crystal, symmetry, system, theory, remark, result, experimental value
wurtzite indium antimonide, -, "(10-10)-oriented surface, 8.1 Å slab", PBE, -, IP 4.61 eV, InSb (F-43m): ionisation energy = 4.8 eV (photoemission threshold)
TiN, P63/mmc, "Cl substituting for N, 1 in 18", PBE, doubtful: it includes the strain energy of another functional's geometry, substitution energy 4.09 eV, -
covellite copper(II) sulfide, P6_3/mmc, -, PBEsol, -, density of states within about 0.4 eV of the Fermi energy 0.297 states/eV per atom, -
Y-Sn compound YSn3, Pm-3m, "(1 1 1)-oriented surface, 8.0 Å slab", r2SCAN, -, computed bandgap 0.00 eV, -
In2Ga2SSe3, P3m1, "Br atom occupying a S lattice site (Br_S), 1-in-4 replacement", r2SCAN, "doubtful: the moment doesn't fit the electron count, so bands are partly filled on this k-mesh", total magnetization of the cell 0.556 Bohr magnetons; maximum site-projected spin moment 0.036 Bohr magnetons, -
PtAu5, C2/m, "(100) surface, 14.2 Å film", EAM (force field), -, surface energy per unit area 0.33 J m-2, -
Mg3Zn5O8, P3m1, -, PBEsol, -, a-axis lattice constant 3.255 Å; lattice parameter c 20.60 Å, -
magnesium mercury sulfide (MgHg3S4), P3m1, -, MACE-MPA-0 (machine-learned potential), -, c44 12.05 GPa; highest zone-center phonon frequency of the computed cell 308.1 cm^-1; VRH Poisson's ratio 0.364; polycrystalline longitudinal elastic wave velocity vl 3.364 km/s; polycrystalline shear wave velocity 1.554 km/s; ΘD (elastic) 175.8 K, -
TaNbRu6, C2/m, "neutral Ta vacancy, 32-atom cell", PBE, -, density of states within about 0.4 eV of the Fermi energy 1.134 states/eV per atom, -
lithium copper phosphide (Li2CuP), P6_3/mmc, "Pb atom occupying a Li lattice site (Pb_Li), 1-in-16 replacement", r2SCAN, -, a-axis lattice constant 4.020 Å; lattice parameter c 8.066 Å; average bond length at the dopant site (11 nearest neighbors) 2.890 Å; change in average atomic volume 5.614 %, -
iron phosphorus trisulfide, -, "neutral P vacancy (V_P) in a sheet, supercell of 30 atoms", HSEsol, -, IP 5.46 eV, -
chromium tantalate, Cmmm, "(1 0 0)-oriented surface, 12.9 Å slab", vdW-DF-C09, -, total magnetic moment per atom 0.48 Bohr magnetons per atom, -
bcc Fe, Im-3m, "(111) surface, 8.9 Å film", PBEsol, doubtful, shortest interatomic distance 2.299 Å, -
BiSbS3, Cm, "2D slab, number of layers: 3", PBE+D3(BJ), -, cleavage energy 0.34 J m-2, -
Ge3Sn2SiN8, Pm, -, PBE, -, mean Si–neighbor distance (4 nearest neighbors) 1.786 Å; mean Sn–neighbor distance (4 nearest neighbors) 2.036 Å, -
Li-Mg-Ga compound LiMg2Ga, Fm-3m, "(1 1 0)-oriented surface, 6.9 Å slab", PET-OMAD-S (machine-learned potential), -, surface energy per unit area 0.65 J m-2, -
CsRbO6Cl2, R3m, -, PBE0@PBE, -, computed bandgap 7.81 eV, -
titanium niobium nitride (TiNbN2), I4_1/amd, "(0 0 1)-oriented surface, 4.3 Å slab", PBEsol, -, work function 3.01 eV, -
bismuth selenide (Bi3Se4), R-3m, -, PBE+D3(BJ), -, density of states within about 0.2 eV of the Fermi energy 0.389 states/eV per atom, -
Ca-Bi compound CaBi2, -, "slab cut parallel to the (001) plane, ca. 9 Å thick, outermost calcium exchanged for lanthanum", vdW-DF-cx, -, work function 3.63 eV, -
Sn2Si4C5Ge, Cm, -, PBEsol, -, volume per atom 13.5 Å^3/atom, -
Ga2GeSiO7, Cm, "(0 1 0)-oriented surface, 12.4 Å slab", PBEsol, -, computed lowest direct bandgap 2.884 eV, -
NaBiSSe, Pmn2_1, "(1 0 0)-oriented surface, 6.3 Å slab", PBE, -, surface energy per unit area 0.17 J m-2, -
tantalum tungsten nitride (TaW2N3), Amm2, -1.5% (100) biaxial strain ({0001} of the parent hexagonal lattice), PW91, -, density of states within about 0.4 eV of the Fermi energy 0.423 states/eV per atom, -